Calculated properties

With G0W0@ωB97X-D3(BJ)//ωB97X-D3(BJ), we obtain for gaseous InCl2(dmp) (name: dichloro(3-dimethylaminopropyl)indium) an ionization energy of occupied level 1, counted from the highest, degenerate levels grouped of 9.5 eV. Calculations on the gas-phase formation of Sn(CH3)(NH2)3 and CH4 from Sn(CH3)2(NH2)2 and NH3 by protonolysis with PBE0-D3(BJ)//ωB97X-D3(BJ) (remark: the same calculation in ωB97M-V missed its lab check on activation energies) yield an activation enthalpy ΔH‡ at 298 K for the singlet pathway from isolated reactants of 144.9 kJ mol⁻¹. Calculations on a single Ir adatom at an Zn-substituted B-type step of Ir(111), with every second edge atom replaced by Zn with transition-state theory on RPBE with r2SCAN+rVV10's prefactor (remark: the same calculation in r2SCAN+rVV10 missed its lab check on barriers; the adatom is metastable, as it's lower once it enters or rearranges the surface; the added element's arrangement is assumed; the prefactor is assumed, and may be tenfold off) yield a per-path rate constant for interlayer exchange down the step at 25 °C of 22000 s⁻¹, a per-path rate constant for interlayer exchange down the step at 100 °C of 910000 s⁻¹, a per-path rate constant for interlayer exchange down the step at 250 °C of 6.2e+07 s⁻¹ and a per-path rate constant for interlayer exchange down the step at 400 °C of 6.5e+08 s⁻¹. Calculations on the reaction Hf-O + H2 → Hf-H + H-O of one molecule with one Hf-O bond in a-La2Hf2O7 (at one 2.15 Å bond picked for a low transition state and for a low product, with the attacked Hf bonded to 6 O, and the leaving O to 2 Hf and 2 La at angles of 90°, 123° and 126° to the bond) with PBE0-D3(BJ) on r2SCAN+rVV10 geometries (remark: barely checked against measurements; a learned potential made the glass; other bonds change too; probably about 0.2 eV too low, to judge by coupled cluster on molecules; the search is unsure in glasses with a metal; the energy may include a settling of the glass) yield an ETS (vs. free gas + empty glass) of 0.50 eV. With G0W0@ωB97X-D3(BJ)//ωB97X-D3(BJ), we obtain for gaseous Sn(iPr)(NMe2) (name: (dimethylamido)(isopropyl)tin) (remark: not checked against measurements) an ionization energy of occupied level 2, counted from the highest, degenerate levels grouped of 8.4 eV, an ionization energy of occupied level 3, counted from the highest, degenerate levels grouped of 10.2 eV, an ionization energy of occupied level 4, counted from the highest, degenerate levels grouped of 11.9 eV, an ionization energy of occupied level 5, counted from the highest, degenerate levels grouped of 12.0 eV, an ionization energy of occupied level 6, counted from the highest, degenerate levels grouped of 12.9 eV and an ionization energy of occupied level 7, counted from the highest, degenerate levels grouped of 13.2 eV. With ωB97X-D3(BJ), we obtain for the reactant-complex minimum on the gas-phase potential energy surface for the oxidative addition MoI4 + H2O → MoH(OH)I4 (triplet) a d(O–H) for the bond broken by the reaction of 0.97 Å, an O-H Mayer bond order (bond broken by the reaction) of 0.94, a molybdenum–oxygen distance for the bond that the reaction forms of 2.31 Å, a bond order (Mayer) of the Mo–O bond formed on going from reactants to products of 0.33, a molybdenum–hydrogen distance for the bond that the reaction forms of 2.79 Å and a bond order (Mayer) of the Mo–H bond formed on going from reactants to products of 0.00. Calculations on loss of one H atom from adsorbed CH2NH2 to the surface, forming CH2NH* and H*, on Si-terminated Mo5Si3(110) with harmonic transition-state theory on rev-vdW-DF2 (remark: this method missed its lab check on barriers) yield a base-10 logarithm of the forward reaction rate constant in s⁻¹ at 200 °C of 3.1, a base-10 logarithm of the forward reaction rate constant in s⁻¹ at 300 °C of 4.7, a base-10 logarithm of the forward reaction rate constant in s⁻¹ at 400 °C of 5.8 and a lg(k_rev/s⁻¹) at 300 °C, site-normalised, unit coverages of -1.4. Calculations on the reaction tmm* → CH2C(CH)CH2* + H* on Al/Ru-terminated RuAl(110) (tmm: trimethylenemethane) with RPBE//rev-vdW-DF2 (remark: not checked against measurements) yield a surface reaction energy ΔE, each adsorbate in its own cell of 0.11 eV.